Simulation summary

formula, space group, case, method, remark, result
Cd4Sb2S, I4/mmm, -, r2SCAN meta-GGA, -, density 6.190 g/cm³; mean distance to the nearest neighbour 2.624 Å; lattice constant a 5.264 Å; lattice constant c 14.04 Å; mean distance from the Cd site to its 2 nearest neighbours 2.633 Å
Co6PtNi, Pmm2, -, r2SCAN meta-GGA, -, lattice constant a 2.570 Å; lattice constant b 8.173 Å; lattice constant c 4.341 Å; density 11.06 g/cm³; mean distance to the nearest neighbour 2.461 Å
Mo3PtB4, Pmmm, +1.5% uniaxial strain along [100], DFT (PBEsol), -, volume 10.3 Å³ per atom
bromoform (CHBr3), P6_3, at a pressure of 4.5 GPa, r2SCAN+D3(BJ), -, lowest optical phonon at the zone centre (negative if imaginary) 61.30 cm⁻¹
C14H14Br2N2OZn, P-1, -, rMS-RPBEl, doubtful: it includes the strain energy of another functional's geometry, energy of formation -0.16 eV per atom
YAl3O6, R-3, -, WC, doubtful: it includes the strain energy of another functional's geometry, energy of formation -3.07 eV per atom
Ca4Bi2O, I4/mmm, +1% uniaxial strain along [100], r2SCAN meta-GGA, -, mean electron mass 0.24 electron masses
ordered Al0.8Ga0.2P, I-4, -, r2SCAN meta-GGA, -, transverse speed of sound in a polycrystal 4.438 km/s; elastic Debye temperature 536.8 K